| crystal | system | method | remark | stacking energy relative to AbA BaB [meV per unit cell] | vertical separation between the closest atomic planes of neighboring layers [Å] |
|---|---|---|---|---|---|
| bilayer of H-WSeTe (Te-W-Se from the bottom) on H-WSeTe (Se-W-Te from the bottom) in AbA CbC stacking | stacking written from the bottom layer up, anion sites capitalized | rev-vdW-DF2 | not checked against measurements; sensitive to the choice of valence shells | 53.57 | 3.757 |
| a bilayer of H-WSTe (S-W-Te from the bottom) on H-WSTe (Te-W-S from the bottom) midway between AbA BaB and AbA CbC stacking | sites lettered from the bottom, anions in capitals | optB86b-vdW | not checked against measurements; sensitive to the choice of valence shells | 13.82 | 3.105 |
| a bilayer of H-MoSTe (Te-Mo-S from the bottom) on H-MoSTe (S-Mo-Te from the bottom) in AbA CbC stacking | sites lettered from the bottom, anions in capitals | optB86b-vdW | not checked against measurements; sensitive to the choice of valence shells | 50.32 | 3.811 |